Simulation summary

Task: estimate the HSE06 result for a configurationally random alloy of MgGexSi1−xAs2 (x = 0.75) [No. 122].
Answer: calculated band-gap bowing 0.25 eV

Task: estimate the HSE06 result for a random alloy of CuGa0.375B0.625Se2 [I-42d].
Answer: calculated band-gap bowing 1.08 eV

Task: estimate the HSE06 result for a configurationally random alloy of CuAlxB1−xSe2 (x = 0.107) [No. 122].
Answer: calculated band-gap bowing -0.05 eV

Q: What does HSE06 give for a configurationally random alloy of CdSnxSi1−xP2 (x = 0.367) [No. 122]?
A: The calculated band-gap bowing is 0.18 eV.

Q: What does HSE06 give for a configurationally random alloy of ZnSnxSi1−xP2 (x = 0.875) [No. 122]?
A: The calculated band-gap bowing is 0.66 eV.

Task: estimate the HSE06 result for a configurationally random alloy of CuAlxB1−xSe2 (x = 0.5) [No. 122].
Answer: calculated band-gap bowing 0.95 eV

Task: estimate the HSE06 result for a configurationally random alloy of ZnGexSi1−xAs2 (x = 0.893) [No. 122].
Answer: calculated band-gap bowing 0.16 eV

Q: What does HSE06 give for a configurationally random alloy of ZnSnxSi1−xAs2 (x = 0.75) [No. 122]?
A: The calculated band-gap bowing is 0.36 eV.